DFT results

Crystal	System	Theory	Remark	Adsorption energy (negative if bound) [eV]	Change in adsorption energy from the clean surface (positive if weaker) [eV]
F(ads) on Mo(321) predosed with Si to 16.2 atoms per nm²	1.11 nm² cell	RPBE//rev-vdW-DF2	the same calculation in rev-vdW-DF2 missed its lab check on clean surfaces; the surface itself rearranges	-4.95	0.41